We ran r2SCAN+rVV10 on the reaction [CHO2]* + MoCl5 → Cl* + [CHO2]MoCl4 at a full inhibitor layer of HCOOH (bound by HCOOH + NH2* → CHO2* + NH3; 4.3 per nm²) on NH<sub>2</sub>/NH-terminated amorphous Si<sub>3</sub>N<sub>4</sub> (4.3 NH<sub>2</sub>/nm², 4.3 NH/nm²) (1.16 nm² supercell) (remark: not checked against measurements; its edge-sharing tetrahedra may be unusually reactive; one patch of a glass that a learned potential made; the slab has a lower form) and found that its transition-state energy relative to the separated reactants is 1.15 eV, its ΔE‡ (from the adsorbed state) is 2.24 eV, its reaction energy to the adsorbed products, relative to the separated reactants is -0.75 eV and its reaction energy between isolated reactants and isolated products is 0.35 eV.

When H2 adsorbed on methylated amorphous SiO2 (a model of SiOCH), with 2.8 Si-CH3 and 1.4 OH per nm², carrying the product of O-H* + Ru(EtCp)(dmpd) → O-Ru(EtCp)* + Hdmpd (1.45 nm² surface unit cell, gas-phase pressure of 10 Pa) is calculated with transition-state theory on rev-vdW-DF2//r2SCAN+rVV10 (remark: not checked against measurements; one patch of a glass that a learned potential made; the precursor's own reaction is doubtful; the slab may have a lower form), the log10 θ<sub>mol</sub>,eq (fractional, non-reactive) at 250 °C is -7.0.

We ran LAK on r2SCAN geometries on an O atom (bonded to 2 In, 1 Ga and 1 Zn; 2.83 Å from the defect) at interstitial H (charge -1; as H on metal; nearest metals In at 1.9 Å, In at 1.9 Å, Ga at 2.8 Å, Ga at 2.8 Å and Zn at 3.2 Å) in amorphous InGaZnO4 (remark: such values missed their lab check; a learned potential made the glass; usually not the lowest form at this charge; includes a lasting rearrangement of the glass) and found that its ¹⁷O QCC (C_Q) is 3.21 MHz.

We ran transition-state theory on CCSD(T)//PBE0-D3(BJ) on the gas-phase reaction Hf(OMe)4 + NH3 → Hf(NH2)(OMe)3 + MeOH (remark: not checked against measurements; the saddle lies below the separated products; the barrier from the reactants' complex may be much higher) and found that its log10(k<sub>obs</sub>/s⁻¹) under pseudo-first-order conditions, 100 Pa co-reactant, 200 °C is -1.8, its log10(k<sub>obs</sub>/s⁻¹) under pseudo-first-order conditions, 100 Pa co-reactant, 300 °C is -0.9 and its log10(k<sub>obs</sub>/s⁻¹) under pseudo-first-order conditions, 100 Pa co-reactant, 400 °C is -0.2.

We ran RPBE ΔSCF on r2SCAN+rVV10 geometries on an S atom (bonded to 2 C, and to Ni of the surface) of intact adsorbed thiophene on clean NiAl(110) (areal coverage of 1.08 per square nanometer) (remark: not checked against measurements) and found that its core-level S 2p3/2 binding-energy shift (relative to S bonded to 2 C in gaseous thiophene, after adding the adsorbate-free surface's work function) is -1.98 eV.

We ran r2SCAN+rVV10//rev-vdW-DF2 on the reaction Al(CH3)2* + TaI5* → Al(CH3)2I* + TaI4* on Al-terminated Al3Ta(110) (remark: this method puts whole depositions too far uphill) and found that its energy change of the surface reaction, each species adsorbed on its own is -1.57 eV.

When an O atom (bonded to 1 In and 2 Zn; to 1 In and 3 Zn without the defect; 2.78 Å from the defect) at interstitial H (charge -1; as H on metal; nearest metals Zn at 1.7 Å, Zn at 1.8 Å, In at 2.6 Å, In at 2.9 Å and Ga at 3.0 Å) in amorphous In-Ga-Zn oxide (In:Ga:Zn = 5:1:6) is calculated with r2SCAN meta-GGA (remark: such values missed their lab check; a learned potential made the glass; usually not the lowest form at this charge; the sign means little, as η is near 1), the ¹⁷O QCC (C_Q) is 5.06 MHz and the electric field gradient asymmetry parameter is 0.96.

We ran r2SCAN meta-GGA on V_O near the interface of m-HfO<sub>2</sub> (001) over amorphous SiO<sub>2</sub> (2.5 Å into the monoclinic HfO2 from interface 1, total charge 0, reaction: among the atoms of the O vacancy + H2, a step that breaks Hf-H and forms Hf-H and Hf-H) (remark: one path at one site in one model; the path dips below its end; the products have a lower arrangement; not checked against measurements) and found that its final-state energy on the reaction path, measured from the unreacted neutral site and isolated H<sub>2</sub> is -0.77 eV.

When an O atom (bonded to 4 In at 2.10 to 2.36 Å) in am-In<sub>2</sub>O<sub>3</sub> (sample 4, generated by quenching, no defect introduced) is calculated with LAK on r2SCAN geometries (remark: such values missed their lab check; a learned potential made the glass), the ¹⁷O QCC (C_Q) is 2.38 MHz.

We ran HSE06 on r2SCAN geometries on a Zn atom (bonded to 4 O; 3.62 Å from the defect) at interstitial H (charge +1; as a hydroxyl; nearest metals In at 2.4 Å, In at 2.7 Å, In at 2.8 Å, In at 2.9 Å and In at 3.3 Å) in amorphous indium-zinc oxide (2:1 In:Zn) (remark: such values missed their lab check; a learned potential made the glass) and found that its ⁶⁷Zn quadrupole coupling constant (C_Q) is 21.5 MHz.

We ran RPBE//rev-vdW-DF2 on CoH* + H* -> Co* + H<sub>2</sub>* on cobalt(0001) (remark: this method puts whole depositions too far uphill) and found that its energy change of the surface reaction, each species adsorbed on its own is 0.46 eV.

When SrCu2Ga in R-3m is calculated with LAK (remark: not checked against measurements), the specific Sharvin conductance, (0001) plane is 0.222 ×10¹⁵ S/m², the specific Sharvin conductance, (10-10) plane is 0.729 ×10¹⁵ S/m², the specific Sharvin conductance, (11-20) plane is 0.715 ×10¹⁵ S/m², the specific Sharvin conductance, (10-11) plane is 0.710 ×10¹⁵ S/m² and the average Sharvin conductance per unit area over all plane orientations is 0.598 ×10¹⁵ S/m².

We ran B2GP-PLYP-D3(BJ)//ωB97X-D3(BJ) on dissociative electron attachment to gas-phase CaO yielding O⁻ and Ca (remark: not checked against measurements) and found that its thermochemical onset at 0 K is 2.48 eV.

When a free-standing 0.66 nm diameter [110] nanowire of NbP in I4<sub>1</sub>md (periodic Nb<sub>5</sub>P<sub>5</sub> cell of 10 atoms, current parallel to the wire, at 300 K) is calculated with RPBE on rescaled r2SCAN geometries (remark: not checked against measurements; partly reconstructed from the ideal cut), the Sharvin conductance at a Fermi-level offset of -0.2 eV is 3.98 G₀, the Sharvin conductance at a Fermi-level offset of -0.1 eV is 3.95 G₀, the Sharvin conductance at a Fermi-level offset of +0.1 eV is 3.20 G₀ and the Sharvin conductance at a Fermi-level offset of +0.2 eV is 1.66 G₀.

When Ni_1 on monolayer WS<sub>2</sub> (prior to any reaction with the substrate) is calculated with HSE06+D3(BJ)//r2SCAN+rVV10 (remark: the same calculation in r2SCAN+rVV10 missed its lab check; the program warned about an electronic state), the energy required to remove the adatom from the surface to vacuum as a free atom is 2.20 eV.

When the aqueous cleavage of the Si-N bond of Si(NH2)2F-NHSiH3 (a cluster model of silicon nitride) by OH⁻ (2 further explicit waters, etchant at 1 mol/L, an alternative to the lowest path found, associative path) is calculated with ωB97M-V/SMD//B3LYP-D4 (remark: this method missed its lab check; ωB97M-V's Si-N barriers are far below those from measured etch rates), the ΔG‡(25 °C, largest rise from reactants or any earlier minimum) is 49.4 kJ mol⁻¹.

We ran LAK on r2SCAN geometries on an O atom (bonded to 4 In; 3.92 Å from the defect) at an O vacancy holding one H (charge -1; as H on metal; the missing O was bonded to 4 In; nearest metals Ga at 1.7 Å, In at 1.7 Å, In at 1.8 Å, In at 3.2 Å and Zn at 3.6 Å) in amorphous In-Ga-Zn oxide (In:Ga:Zn = 4:1:1) (remark: such values missed their lab check; a learned potential made the glass; it may ionize in a larger cell; metals trap two of the electrons, and in HSE06 such forms are almost never as stable as charge +1) and found that its ¹⁷O QCC (C_Q) is -2.34 MHz.

We ran RPBE on r2SCAN+rVV10 geometries on single Au atom on unsupported 1H-phase WSe<sub>2</sub> monolayer with one W atom removed (remark: not checked against measurements; from below, a trap on the path costs more to leave; leaving the opening costs more) and found that its top-to-bottom penetration barrier (E<sub>b</sub>) from the as-landed adsorbed state is 0.00 eV and its E<sub>a</sub> for penetration of the sheet from below, from the landing site is 0.00 eV.

We ran one-shot HSE06 on r2SCAN+rVV10 orbitals and geometries on a freestanding (-111)-oriented monoclinic ZrO<sub>2</sub> (P21/c) thin film with a thickness of 8 cation layers (4 O removed per 44 Å² of each surface, with 2 F added in place of each) (remark: this method missed its lab check; the k-mesh can miss a band edge) and found that its ionisation energy from the bulk band edge (mean of both faces) is 10.26 eV.

We ran optB88-vdW//PBE0-D3(BJ) on the gas-phase reaction Al(CH3CH(CH2)CH3)2Cl → Al(CH3CH(CH2)CH3)(CH3)Cl + CH3CHCH2 (remark: not checked against measurements) and found that its reaction enthalpy Δ<sub>r</sub>H at T = 298 K is 72.6 kJ mol⁻¹.

We ran RPBE on Mg on Al's site next to a vacancy of Al in Al in Fm-3m (in the lowest form on its migration path) (remark: a rival form or path lies close; the same calculation in PBEsol missed its lab check) and found that its trace of the relaxation volume tensor is 0.9 Å^3.

We ran r2SCAN + Boltzmann transport with a constant mean free path on Hf3Si2 in P4/mbm (r2SCAN structure) (remark: this method missed its lab check) and found that its apparent Hall density at T = 295 K based on the magnitude of the average R<sub>H</sub> is 4.48 ×10²² cm⁻³ and its Hall mobility at 295 K divided by the mean free path in nm is 0.945 cm2/V·s.

We ran RPBE on intact Si–Si bond close to the Si<sub>4</sub>O<sub>5</sub>N<sub>2</sub>/Si(001) interface (1.0 Å into the Si from interface 1, total charge 0, reaction: Si-Si + HF → Si-F + H-Si) (remark: one path at one site in one model; not checked against measurements) and found that its E<sub>a</sub> (forward) is 1.38 eV, its reverse activation energy is 1.65 eV and its ΔE = E<sub>final</sub> − E<sub>initial</sub> is -0.27 eV.

We ran DFT-LDA on antipolar Pbca-ZrO<sub>2</sub> with 12.5% of the host cations replaced by gallium and 3.12% of the oxygen sites left vacant to compensate (fully relaxed, single Zr<sub>28</sub>Ga<sub>4</sub>O<sub>62</sub> SQS) (remark: not checked against measurements) and found that its shortest lattice parameter of the pseudocubic cell is 4.972 angstrom, its b<sub>pc</sub> (a<sub>pc</sub> ≤ b<sub>pc</sub> ≤ c<sub>pc</sub>) is 5.017 angstrom and its maximum pseudocubic lattice parameter is 5.162 angstrom.

When diffusion of interstitial oxygen in AlRh in Pm-3m (H<sub>2</sub>O/H<sub>2</sub> atmosphere at 1 bar per gas, treated as a dilute solid solution with no compound precipitation) is calculated with r2SCAN+rVV10 + harmonic transition-state theory on rescaled r2SCAN geometries and vibrations (remark: not checked against measurements), the log₁₀[Φ/(atoms m⁻¹ s⁻¹)] at 100 °C is -18.8, the log₁₀[Φ/(atoms m⁻¹ s⁻¹)] at 400 °C is -1.2 and the log₁₀[Φ/(atoms m⁻¹ s⁻¹)] at 800 °C is 7.1.

We ran transition-state theory on r2SCAN+rVV10 on the reaction Si-C + H2O → Si-OH + H-C of one molecule with one Si-C bond in hydrogenated amorphous silicon carbonitride (SiCN:H) with 39% H (modelled as Si36N22C28H54) (at one 1.91 Å bond picked for a low transition state, with the attacked Si bonded to 1 N and 3 C, and the leaving C to 4 Si at angles of 99°, 102° and 108° to the bond) (remark: not checked against measurements; the glass is a bond-switching model; other bonds change too; may be several orders of magnitude too high; the highest of 3 saddles; rough, as the saddle's unstable mode wasn't resolved; no tunnelling or back reaction) and found that its common logarithm of the rate constant in s⁻¹ at T = 25 °C, given a molecule neighboring the bond is -6.4 and its log₁₀ k<sub>eff</sub> (effective rate per bond in s⁻¹, equilibrium with 1 bar gas, 25 °C) is -10.7.

We ran r2SCAN+rVV10 on the band of the bend of SiH bonded to three Si (8 modes per cell) at the reacting site before the step Si-H* + MoO2Cl2 → Si-MoO2Cl* + HCl on (111) face of silicon with one hydrogen atom chemisorbed on each outermost atom (cell area 1.2 nm²) (remark: not checked against measurements; this method's intensities are noisy on Si and Ge, and weak ones by twofold or more) and found that its infrared band strength per cell for out-of-plane polarisation is 0.0 km/mol.

When the reaction SiFCH3* → CH3* + SiF* on Ru/Si-terminated CsCl-type RuSi(110) is calculated with r2SCAN+rVV10//rev-vdW-DF2 (remark: the same calculation in rev-vdW-DF2 missed its lab check), the forward activation barrier from the adsorbed reactant is 1.21 eV.

We ran rev-vdW-DF2 on the atomic Cl adsorbate on the Pt(111) slab (most favorable site, 2.1 Cl atoms nm⁻²) and found that its vertical position of Cl above the clean surface's outermost atoms is 1.84 angstrom, its d<sub>min</sub>(Cl–Pt) is 2.50 angstrom and its partial charge on Cl from Bader analysis is -0.27 e.

We ran PBEsol on HSE06 geometries on an oxygen–hydrogen defect pair (O<sub>N</sub>–H<sub>i</sub>) in sinoite (Si<sub>2</sub>N<sub>2</sub>O) (defect charge -1, electron spin 1/2, point symmetry ~C1) (remark: this charge is never the stable one) and found that its sum of H atomic spin populations is 0.08 electrons, its sum of N atomic spin populations is 0.19 electrons, its sum of O atomic spin populations is 0.22 electrons and its sum of Si atomic spin populations is 0.50 electrons.

We ran rev-vdW-DF2 on Hf(NH)Br<sub>2</sub> on the mixed hafnium/nitrogen-terminated HfN (100) surface (remark: this method missed its lab check) and found that its ΔE<sub>form</sub> (ref. Hf(s), HBr(g), NH<sub>3</sub>(g), H<sub>2</sub>(g)) is -5.95 eV.

We ran one-shot HSE06 on r2SCAN+rVV10 orbitals and geometries on a slab model of the orthorhombic Pca21 HfO<sub>2</sub> (001) surface (free-standing, 6 cation layers) (polar axis c, with 2 × (OH⁻ added on the positive face and H⁺ added on the negative face) per 26 Å² cell, faces named by its polarization as cut) (remark: not checked against measurements; the film left that phase as it relaxed, and what it became depends on the search; sensitive to the arrangement of H; the k-mesh can miss a band edge) and found that its ionisation potential at the positive polar surface is 7.47 eV, its ionisation potential at the negatively polarised face is 7.48 eV, its EA of the positively polarized surface is 1.72 eV, its P− surface electron affinity is 1.72 eV and its calculated VBM–CBM gap (counting any surface states) is 5.76 eV.